Simulation summary

CsRbC2O2 (Cmcm) by revTPSS (remark: doubtful: it includes the strain energy of another functional's geometry) -> ΔE$_{mix}$ vs. I4/mmm CsCO and I4/mmm RbCO 6.258 meV per atom